According to AMSET without the carriers' screening of phonons (r2SCAN's bands fitted to HSE06's, with spin-orbit coupling), cubic Ba$_2$AuBi (Fm$\bar{3}$m, #225) has a ratio of POP to total scattering rate for electrons in the pristine crystal at T = 300 K of 97 %, an AMSET peak σS² along the most favourable axis divided by σS² along the least favourable axis at equal n-type doping and 300 K of 1.0, an n-type PF_max at 300 K (AMSET, best axis) of 52.5 μW/(cm K²), an n-type electrical conductivity from AMSET at a carrier density of 10¹⁹ cm⁻³ and T = 300 K of 491 S/cm and an electron mobility at n = 10¹⁹ cm⁻³ and 300 K (AMSET) of 306 cm²/Vs. According to r2SCAN, quasi-harmonic to first order, calcite-type TiBO$_3$ has an average linear CTE at 300 K (r2SCAN) of 5.6 10⁻⁶/K, a r2SCAN average linear TEC in the range 300–1000 K of 7.1 10⁻⁶/K, a r2SCAN Grüneisen parameter γ at 300 K of 1.11 and a r2SCAN thermal pressure coefficient at 300 K of 3.05 MPa/K. According to DFT-r2SCAN, hexagonal Tc$_2$Os$_3$C (P6$_3$/mmc, #194) has a heat of formation of 0.16 eV/atom. According to r2SCAN's bands fitted to HSE06's (with spin-orbit coupling), HgS (Pnma) (temperature: 600, bands: hse06, doping: 19) has a HSE06+SOC band gap of the bands used (negative for band overlap) of 2.62 eV. At the r2SCAN+U level, Bi7Mo7O30 (R3) shows a bulk elastic modulus of 44 GPa. At the DFT-r2SCAN level, WPt3 (P63/mmc) shows a mass density of 20.90 g/cm³, a signed distance to the hull of all other phases (positive above) of 84 meV/atom, a cohesive energy (E$_{coh}$) of 6.47 eV/atom and a density of states at the Fermi energy of 0.54 per eV per atom. At the DFT-r2SCAN level, rhombohedral Mg$_2$Cu$_3$Al (R$\bar{3}$m, #166) (spin-orbit: if heavy) shows a r2SCAN square-wire resistivity ρ (w = 8 nm, T = 300 K, any SOC correction included) of 16.4 μΩ cm. At the DFT-r2SCAN level, Ti3GaO (Cmcm) shows an atomic volume of 13.4 Å³ per atom. At the PBE0 level, Li2MgSc4Ge2Si6O24 (P-1) shows an atomic volume of 12.0 Å³ per atom. At the HSEsol level, triclinic Nd$_2$Zr$_3$O$_9$ (P$\bar{1}$, #2) shows an atomic volume of 12.7 Å³ per atom. At the AMSET without the carriers' screening of phonons (r2SCAN's bands fitted to HSE06's, with spin-orbit coupling) level, rhombohedral Cs$_2$NaNi$_3$RhTe$_6$ (R$\bar{3}$m, #166) (temperature: 300, bands: hse06, carriers: holes, doping: 19) shows an AMSET hole drift mobility at T = 300 K of 22 cm²/Vs, a μ$_h$ (AMSET, 300 K, second-best axis) of 31 cm²/Vs, a fraction of hole scattering due to polar phonons in the pure crystal at 300 K of 79 %, a polar optical phonon scattering rate of holes in the pure crystal at 300 K of 63.4 per ps, an AMSET-calculated mobility at 300 K for a hole concentration of 10¹⁹ cm⁻³ of 17 cm²/Vs and an electrical conductivity σ computed with AMSET for 10¹⁹ cm⁻³ hole doping at 300 K of 27 S/cm. According to DFT-r2SCAN, trigonal LuSc$_3$Mo$_4$C$_8$ (P$\bar{3}$m1, #164) has a mass density of 7.26 g/cm³, a signed distance to the hull of all other phases (positive above) of 25 meV/atom, a cohesive energy (E$_{coh}$) of 6.66 eV/atom and a density of states at the Fermi energy of 0.63 per eV per atom. According to r2SCAN+rVV10, trigonal LiYCd$_2$Te$_4$ (P3m1, #156) has a mass density of 5.22 g/cm³, a signed distance to the hull of all other phases (positive above) of 40 meV/atom and a cohesive energy (E$_{coh}$) of 3.31 eV/atom. At the Boltzmann equation in PBEsol level, hexagonal Ca$_7$Pb$_6$La$_2$Ge$_6$Si$_3$O$_{34}$ (P$\bar{6}$, #174) (temperature: 300) shows an average lattice thermal conductivity at 300 K from the Boltzmann transport equation (PBEsol) of 0.94 W/mK, a lattice thermal conductivity along the least conductive direction at 300 K (BTE, PBEsol) of 0.88 W/mK, a κ$_L$,max/κ$_L$,min at 300 K from the PBEsol phonon BTE of 1.19, an average phonon linewidth-to-frequency ratio at 300 K from the Boltzmann transport equation with PBEsol of 4.59 % and a ratio of off-diagonal to total phonon thermal conductivity at 300 K in a PBEsol BTE calculation of 46.20 %. At the DFT-r2SCAN level, trigonal Ho$_2$ZnIn$_3$ (P3m1, #156) shows a mass density of 8.71 g/cm³, a signed distance to the hull of all other phases (positive above) of 6 meV/atom and a density of states at the Fermi energy of 0.36 per eV per atom. According to DD-r2SCANH with spin-orbit coupling, gamma-LaB$_3$O$_6$ has a calculated energy gap of 8.80 eV. According to DFT-r2SCAN, hexagonal YScH (P6$_3$/mmc, #194) has an atomic volume of 20.2 Å³ per atom. At the DFT-r2SCAN level, rhombohedral Ca$_2$TiTa$_2$N$_5$ (R3m, #160) shows a net spin moment of 0.00 Bohr magnetons per atom. At the DFT-r2SCAN level, ScTi2Ru3 (Cmmm) shows a mass density of 8.19 g/cm³, a signed distance to the hull of all other phases (positive above) of 11 meV/atom, a cohesive energy (E$_{coh}$) of 6.13 eV/atom and a density of states at the Fermi energy of 0.29 per eV per atom. At the HSEsol level, orthorhombic ordered SnTe$_{0.2}$S$_{0.8}$ (Cmc2$_1$, #36) shows an atomic volume of 25.4 Å³ per atom. At the r2SCAN+U level, triclinic Cs$_5$NiO$_2$(O$_2$)$_2$ (P$\bar{1}$, #2) shows a shear elastic modulus of 8 GPa and a Young's modulus of 22 GPa. At the DFT-HSE06 level, orthorhombic Ti$_3$Ge$_2$O$_{10}$ (Cmm2, #35) shows an atomic volume of 9.9 Å³ per atom. According to DFT-r2SCAN, rhombohedral MgAg$_3$ (R$\bar{3}$m, #166) has a heat of formation of -0.13 eV/atom. According to DFT-r2SCAN, monoclinic Tl$_2$BiInS$_4$ (C2/m, #12) has a bulk elastic modulus of 47 GPa.